Calculated properties

formula  symmetry  case  theory  remark  result
(101) surface of α-cristobalite SiO₂ with 4.9 Q³ silanols/nm²  -  band of the Si-O stretch of O bonded to Hf and Si (mixed with the Hf-O stretch of O bonded to Hf and Si; one mode per cell) at the reacting site after the step O-HfCl3* + tBuOH → O-HfCl2(OtBu)* + HCl (earlier: HfCl4 binds at O-H and loses Cl as HCl), supercell cross-section 1.6 nm²  rev-vdW-DF2  the product may have lower forms  mean bond distance of the stretching bonds 1.624 angstrom
amorphous gallium zinc oxide with an atomic Ga:Zn ratio of 1:1  -  Ga atom (with a share of the trapped electrons; neighbours O at 1.90, 1.91 and 1.91 Å; nearest metal Ga at 2.54 Å; 1.88 Å from the defect) at an O vacancy (charge 0; the missing O was bonded to 3 Ga; nearest metals Ga at 1.5 Å, Ga at 1.9 Å, Ga at 2.1 Å, Zn at 3.2 Å and Zn at 3.6 Å)  HSE06 ΔSCF on r2SCAN geometries  not checked against measurements; a learned potential made the glass; includes a lasting rearrangement of the glass  Ga 2p core-level binding energy shift relative to the Ga average in the defect-free film -0.54 eV
gas-phase oxidative addition Rh(acac)(cod) + CH4 → RhH(acac)(CH3)(cod)  -  acac: acetylacetonate, cod: 1,5-cyclooctadiene  transition-state theory with Eckart tunneling on ωB97M-V//ωB97X-D3(BJ)  this method missed its lab check on rates; may be far slower at low pressure  log10 k at 100 °C (high-pressure limit, k in cm³ molecule⁻¹ s⁻¹) -35.0; log10 k at 200 °C (high-pressure limit, k in cm³ molecule⁻¹ s⁻¹) -30.3; log10 k at 300 °C (high-pressure limit, k in cm³ molecule⁻¹ s⁻¹) -27.2; log10 k at 400 °C (high-pressure limit, k in cm³ molecule⁻¹ s⁻¹) -25.0
β-Ga₂O₃  C2/m  nickel replacing gallium (Ni_{Ga}), octahedral Ga position, defect charge +1, N_defect = 1 x 10^20 cm^-3, carrier scattering of phonons omitted  HSE06 (partly with r2SCAN force constants) + T-matrix and Boltzmann transport  the same calculation in r2SCAN missed its lab check on dopants that give free carriers; the defect's scattering is probably a little low; the change in the bonds probably reaches beyond the atoms calculated; the longest shear waves are probably too slow  mean phonon-defect scattering rate τ⁻¹ at 1 THz from the force-constant perturbation VK alone 0.11 ns⁻¹
cubic diamond (C)  -  substitutional platinum (Pt_{C}), charge +1, spin 1/2, about C3v symmetry, nucleus: C with 4 C at 1.52 to 1.55 Å, 2.26 Å from the atom with the most spin, mean of 3 alike  r2SCAN on HSE06 geometries  -  site spin magnetisation (Voronoi-cell integration) 0.032 electrons
amorphous multicomponent oxide with In, Ga and Zn cations in a mole ratio of 1:3:2  -  Zn atom (bonded to 5 O; to 4 O without the defect; 2.50 Å from the defect) at an O vacancy holding two H (charge +2; as one H on metal and a hydroxyl; the missing O was bonded to 1 Ga and 3 Zn; nearest metals Zn at 1.8 Å, Zn at 1.9 Å, Ga at 2.2 Å, Zn at 2.9 Å and Ga at 3.3 Å)  LAK on r2SCAN geometries  such values missed their lab check; a learned potential made the glass  ⁶⁷Zn quadrupolar coupling constant C_Q -9.1 MHz
hydroxylated m-HfO₂(1̄11) slab with 2.3 singly coordinated and 2.3 bridge-bonded OH groups per nm² of surface  -  O atom (in MoO2; bonded to Mo, and to Hf of the surface) of the adsorbed product of the step O-H* + O-MoO2Cl* → (O)2MoO2* + HCl (earlier: MoO2Cl2 binds at O-H and loses Cl as HCl), adsorbate coverage of 0.76 per nm²  HSE06 ΔSCF on r2SCAN+rVV10 geometries  its lab check passed, but had no case like this; the product may have lower forms  O 1s BE (vs. E_vac of the adsorbate-free surface, one-point calibration to experiment) 535.28 eV; O 1s binding energy shift relative to the substrate peak 0.09 eV
CuCl(110) slab  -  ligand transfer Cl* + Htfac → tfac* + HCl (tfac = trifluoroacetylacetonate), which hands tfac to a top Cu atom (originally bonded to 3 Cl), 1.60 nm^2 surface supercell  rev-vdW-DF2//r2SCAN+rVV10  not checked against measurements; the whole slab distorted, so it may not be the real surface  E_ads before reaction (negative = bound) -0.58 eV; reaction energy from the separated reactants to the separated products 0.79 eV; reaction energy to the adsorbed products, referenced to the separated reactants, excluding desorption 1.31 eV; ΔE (separated reactants → separated products, most stable surface structure found) 0.71 eV
reaction 3 Pt(s) + Zn(C2H5)2(g) → Pt3Zn(s) + 3/2 C(s) + 5/2 CH4(g)  -  -  RPBE//rev-vdW-DF2  this method missed its lab check, putting depositions too far uphill  electronic energy change of the reaction, ΔE -3.12 eV; Gibbs free energy of reaction at 200 °C and 1 bar partial pressure of each gas -3.89 eV; Gibbs free energy of reaction at 300 °C and 1 bar partial pressure of each gas -4.02 eV; Gibbs free energy of reaction at 400 °C and 1 bar partial pressure of each gas -4.16 eV
single Ag adatom at a square-microfacet (A-type) step on the Rh(111) surface  -  -  PBEsol  -  E(step foot) − E(terrace) -0.695 eV
the reaction RuCl2(CO)3* → RuCl2(CO)2* + CO* on Ru/Si-terminated CsCl-type RuSi(110) precovered with 5.1 Cl per nm²  -  0.97 nm² cell  rev-vdW-DF2  this method missed its lab check on clean surfaces' barriers; the surface itself rearranges; an adsorbed state may be short-lived; the saddle has no imaginary mode on a rigid slab; the layer rearranges into a higher form than its reference, and a lower one may exist  transition-state energy relative to the adsorbed reactant 0.61 eV
Si(110) with one F on each top Si atom  -  etch step (*Si)(*SiF)2SiF + F(g) → Si-F-Si, with the radical bridging the two atoms whose bond has parted (F• breaking the Si-Si chain bond), 1.25 nm^2 surface supercell  r2SCAN+rVV10  not checked against measurements; a structure isn't fully relaxed  reaction energy from the separated reactants to the product -2.93 eV
HfZrO4  Pc  N on O's site next to Y on Hf's site, polar orthorhombic phase, Hf and Zr in alternate (001) planes, charge +3, at a 3-fold site of O, C1 symmetry  PBEsol at r2SCAN's lattice  -  interatomic distance d_N–O from the defect N, averaged over 2 adjacent O atoms 1.349 angstrom
the reaction Al(C2H5)* → Al* + C2H5* on Al-terminated NiAl(100)  -  -  harmonic transition-state theory on r2SCAN+rVV10//rev-vdW-DF2  the same calculation in rev-vdW-DF2 missed its lab check on barriers; the barrier may be too low, as DFT didn't follow the whole path  decadic logarithm of the forward rate coefficient in s⁻¹ at 200 °C 4.9; decadic logarithm of the forward rate coefficient in s⁻¹ at 300 °C 6.1; decadic logarithm of the forward rate coefficient in s⁻¹ at 400 °C 7.0; common logarithm of the rate constant of the back reaction in s⁻¹ per site, at 300 °C and unit coverages 3.5
InP(110) surface carrying 10.9 adsorbed iodine atoms per nm², with no adsorbates beforehand  -  reaction HI(g) → I(surface) + 1/2 H2(g), 1.47 nm^2 surface supercell  r2SCAN+rVV10  this method missed its lab check on metals; a rebuilt layer, which a real surface needn't reach  cumulative average reaction energy up to this coverage, starting from zero -1.00 eV
Si4O5N2 on Si(001)  -  N atom (bonded to 3 Si at 1.69 to 1.75 Å; 4.0 Å from the defect's centre; 0.4 Å into the amorphous Si4O5N2 from the interface) at a regular Si-Si bond with added 2 H (charge 0; 1.0 Å into the Si from the interface) in a stack  HSE06 ΔSCF  atoms' shifts narrowly missed their lab check; one small model of the interface; a bond of the stack has broken  core-level shift (CLS) of N 1s from its mean binding energy inside the pristine (defect-free) amorphous Si₄O₅N₂ -0.89 eV
Pd₂Si  P6̄2m  Fe₂P-type, uniaxial tension along [101̄0], other stress components relaxed  r²SCAN  past the first instability in r2SCAN  lateral strain ε_lat normal to the plane containing the load axis and [1̄21̄0] at 5% longitudinal tensile strain -3.0 %; lateral strain ε_lat normal to the plane containing the load axis and [1̄21̄0] at 7.5% longitudinal tensile strain -5.2 %; lateral strain ε_lat normal to the plane containing the load axis and [1̄21̄0] at 10% longitudinal tensile strain -7.4 %; lateral strain ε_lat normal to the plane containing the load axis and [1̄21̄0] at 12.5% longitudinal tensile strain -10.2 %; lateral strain ε_lat normal to the plane containing the load axis and [1̄21̄0] at 15% longitudinal tensile strain -12.4 %; lateral strain ε_lat normal to the plane containing the load axis and [1̄21̄0] at 17.5% longitudinal tensile strain -13.9 %
2H-WSe₂  P6₃/mmc  chlorine–nitrogen complex (Cl_{Se}–N_{Se}), 2H polytype, at the measured lattice, charge 0, C3v symmetry, atom: the defect's N, with 3 W as neighbours  r²SCAN  -  largest eigenvalue of the on-site force-constant matrix (all other atoms held fixed) 18.9 eV/Å²; middle eigenvalue of the on-site force-constant matrix with all other atoms held fixed 18.6 eV/Å²; self-force constant along the softest principal axis with the rest of the lattice frozen 15.7 eV/Å²
amorphous multicomponent oxide with In, Ga and Zn cations in a mole ratio of 2:1:1  -  In atom (with a share of the trapped electrons; neighbours O at 2.18, 2.22, 2.24 and 2.34 Å; nearest metal In at 2.88 Å; 2.0 Å from the defect) at an O vacancy holding one H (charge -1; as H on metal; the missing O was bonded to 3 In and 1 Zn; nearest metals Zn at 1.7 Å, In at 1.9 Å, In at 2.0 Å, In at 2.4 Å and Ga at 3.7 Å)  r2SCAN ΔSCF  not checked against measurements; a learned potential made the glass; it may ionize in a larger cell; metals trap two of the electrons, and in HSE06 such forms are almost never as stable as charge +1; without the cell's charged background, about 0.2 eV higher per unit of positive charge  In 3d core-level binding energy shift relative to the In average in the defect-free film -0.74 eV
an extra Ca atom in amorphous Ta3N5  -  charge +2, Fermi level at mid-gap, mean over cells' lowest sites  HSE06 on r2SCAN geometries  not checked against measurements; a learned potential made the glass  E_sol vs. isolated Ca atom -6.93 eV
vitreous WO₃  -  reaction W-O + NH3 → W-NH2 + H-O of one molecule with one W-O bond, at a typical 1.7 Å W–O bond, attacked W bonded to 5 O, leaving O bonded to 1 W  transition-state theory on r2SCAN+rVV10  not checked against measurements; a learned potential made the glass; its cells are open ones, with large voids; may be several orders of magnitude too high; the search is unsure in glasses with a metal; the attacked bond doesn't fully break; no tunnelling or back reaction  lg k at 25 °C (rate constant k in s⁻¹, reactant molecule already beside the bond) -16.1; lg r at 25 °C (reaction frequency r per bond in s⁻¹, gas uptake equilibrated at 1 bar) -16.1
clean Ir(111) surface  -  C atom (bonded to 3 H and C; one of 6 alike) of intact adsorbed W(NtBu)2(NMe2)2, adsorbate coverage of 0.63 per nm²  PBEsol ΔSCF on r2SCAN+rVV10 geometries  not checked against measurements; a charge-transfer final state, so the main line may lie higher  core-level C 1s binding-energy shift (relative to C bonded to 3 H and C in gaseous W(NtBu)2(NMe2)2, after adding the adsorbate-free surface's work function) 0.62 eV
α-GaN  -  calcium–manganese complex (Ca_{Ga}–Mn_{Ga}), most favourable atomic arrangement for each defect charge  HSE06  not checked against measurements  defect level E(0/-1) − Ev, hydrostatic strain with ΔV/V₀ = -1.5% 1.432 eV; defect level E(0/-1) − Ev, hydrostatic strain with ΔV/V₀ = +1.5% 1.341 eV; Fermi level above EV at which the stable charge state changes between 0 and -1, with -2% biaxial strain in the (001) plane 1.388 eV; Fermi level above EV at which the stable charge state changes between 0 and -1, with +2% biaxial strain in the (001) plane 1.180 eV; (0/-1) charge transition level above the VBM at -1% strain under uniaxial stress along [100], most favorable defect orientation 1.371 eV; (0/-1) charge transition level above the VBM at +1% strain under uniaxial stress along [100], most favorable defect orientation 1.361 eV
S in place of one Ru atom 2.1 Å below the Al/Ru-terminated RuAl(110) surface  -  -  BEEF-vdW on rescaled rev-vdW-DF2 geometries  the same calculation in rev-vdW-DF2 missed its lab check on pure metals  E_sub (S from H₂S(g) − H₂(g), Ru to Ru(s)) 1.18 eV; E_seg (vs. equivalent site 4.2 Å deep, negative when this site is preferred) -0.43 eV